| compound | symmetry | system | functional | result | measured |
|---|---|---|---|---|---|
| cubic V12FeCoNi2 | No. 202 | - | revPBE | heat of formation -0.17 eV per atom | - |
| wurtzite CdSe | P63mc | (10-10) surface, 14.9 Å film | HSE06 hybrid DFT | theoretical band gap 1.96 eV | bulk CdSe (hexagonal, P63mc): band gap = 1.74 eV |